Calculated properties

MS2 run on rhombohedral GaNTi₂ [R3m] finished: density of states within about 0.2 eV of the Fermi level = 0.442 states/eV per atom, mean Fermi velocity = 3.598 10⁵ m/s
DFT (LDA) run on orthorhombic C₂NbW [Pmm2] finished: density of states within about 0.2 eV of the Fermi level = 0.610 states/eV per atom, mean Fermi velocity = 3.725 10⁵ m/s
DFT-r2SCAN run on hexagonal BaCu₂Pt₃ [P6/mmm] finished: density of states within about 0.2 eV of the Fermi level = 0.455 states/eV per atom, Drude plasma energy (mean over directions) = 3.613 eV, Drude plasma energy (in the basal plane) = 3.666 eV, Drude plasma energy (along c) = 3.506 eV, resistivity times mean free path, ρλ (mean over directions) = 21.61 10⁻¹⁶ Ω m², resistivity times mean free path, ρλ (in the basal plane) = 19.79 10⁻¹⁶ Ω m²
DFT-r2SCAN run on tetragonal GeYZn₂ [P4/mmm], +1.6% biaxial strain in the (001) plane finished: density of states within about 0.2 eV of the Fermi level = 0.273 states/eV per atom, mean Fermi velocity = 9.596 10⁵ m/s, energy relative to the unstrained cell = 5.572 meV/atom, mean in-plane stress, positive in tension = 2.927 GPa
DFT (LDA) run on cubic CuPt₇ [Fm3̄m] (remark: doubtful) finished: density of states within about 0.2 eV of the Fermi level = 1.297 states/eV per atom
DFT-PBEsol run on tetragonal Mo₃Ti [P4/mmm] finished: density of states within about 0.2 eV of the Fermi level = 0.691 states/eV per atom, mean Fermi velocity = 5.923 10⁵ m/s, shear modulus (Hill average) = 94.35 GPa, Young's modulus (Hill average) = 249.2 GPa, elastic constant C11 = 404.6 GPa, elastic constant C12 = 156.7 GPa
DFT (LDA) run on NiAs-type CuSn, +4.5% shear strain between [0001] and [11-20] finished: density of states within about 0.2 eV of the Fermi level = 0.325 states/eV per atom, mean Fermi velocity = 11.48 10⁵ m/s, energy relative to the unstrained cell = 6.545 meV/atom, shear stress = 2.650 GPa
DFT-HSE06 run on LuCo2BGe [I4mm], on the lattice of LaCo2BGe finished: density of states within about 0.2 eV of the Fermi level = 0.345 states/eV per atom